Calculations on LaTaSiO$_{6}$ (space group P312, no. 149) with an optimally tuned hybrid (PBE-based, with a spin-orbit correction) yield a calculated difference between the minimum direct gap and the fundamental gap with the optimally tuned hybrid functional of 0.00 eV.

With an optimally tuned hybrid (PBE-based, with a spin-orbit correction), we obtain for Hg$_{2}$SO$_{4}$ (space group Pmma, no. 51) a calculated difference between the minimum direct gap and the fundamental gap with the optimally tuned hybrid functional of 0.92 eV.

Calculations on Li3AgCr2O8 (space group P-4) with an optimally tuned hybrid (PBE-based, with a spin-orbit correction) yield a calculated difference between the minimum direct gap and the fundamental gap with the optimally tuned hybrid functional of 0.11 eV.

With an optimally tuned hybrid (PBE-based, with a spin-orbit correction), we obtain for α-LiGaO2 (space group R-3m) a calculated difference between the minimum direct gap and the fundamental gap with the optimally tuned hybrid functional of 0.19 eV.

With an optimally tuned hybrid (PBE-based, with a spin-orbit correction), we obtain for Rb$_{6}$(TeO$_{3}$)TeF$_{2}$ (space group R3m, no. 160) a calculated difference between the minimum direct gap and the fundamental gap with the optimally tuned hybrid functional of 0.09 eV.

Calculations on CaC2-type BaO$_{2}$ with an optimally tuned hybrid (PBE-based, with a spin-orbit correction) yield a calculated difference between the minimum direct gap and the fundamental gap with the optimally tuned hybrid functional of 0.00 eV.

With an optimally tuned hybrid (PBE-based, with a spin-orbit correction), we obtain for Ra2SnO4 (space group I4/mmm) a calculated difference between the minimum direct gap and the fundamental gap with the optimally tuned hybrid functional of 0.31 eV.

Calculations on Na3YIn2O6 (space group C2/m) with an optimally tuned hybrid (PBE-based, with a spin-orbit correction) yield a calculated difference between the minimum direct gap and the fundamental gap with the optimally tuned hybrid functional of 0.22 eV.

Calculations on CsSbAsF7 (space group P1) with an optimally tuned hybrid (PBE-based, with a spin-orbit correction) yield a calculated difference between the minimum direct gap and the fundamental gap with the optimally tuned hybrid functional of 0.26 eV.

Calculations on Rb3LuP2 (space group Ibam) with an optimally tuned hybrid (PBE-based, with a spin-orbit correction) yield a calculated difference between the minimum direct gap and the fundamental gap with the optimally tuned hybrid functional of 0.00 eV.

With an optimally tuned hybrid (PBE-based, with a spin-orbit correction), we obtain for Ca$_{3}$GeS$_{4}$ (space group R3m, no. 160) a calculated difference between the minimum direct gap and the fundamental gap with the optimally tuned hybrid functional of 0.00 eV.

With an optimally tuned hybrid (PBE-based, with a spin-orbit correction), we obtain for BiBeHBO$_{4}$(OH) (space group P1, no. 1) a calculated difference between the minimum direct gap and the fundamental gap with the optimally tuned hybrid functional of 0.09 eV.

Calculations on Ba$_{2}$ZnTeO$_{6}$ (space group Fm$\bar{3}$m, no. 225) with an optimally tuned hybrid (PBE-based, with a spin-orbit correction) yield a calculated difference between the minimum direct gap and the fundamental gap with the optimally tuned hybrid functional of 0.00 eV.

With an optimally tuned hybrid (PBE-based, with a spin-orbit correction), we obtain for CdAl2Se4 (space group Fd-3m) a calculated difference between the minimum direct gap and the fundamental gap with the optimally tuned hybrid functional of 0.00 eV.

Calculations on InBr (space group Cmcm, no. 63) with an optimally tuned hybrid (PBE-based, with a spin-orbit correction) yield a calculated difference between the minimum direct gap and the fundamental gap with the optimally tuned hybrid functional of 0.34 eV.

Calculations on K$_{2}$PdBr$_{3}$F (space group Amm2, no. 38) with an optimally tuned hybrid (PBE-based, with a spin-orbit correction) yield a calculated difference between the minimum direct gap and the fundamental gap with the optimally tuned hybrid functional of 0.00 eV.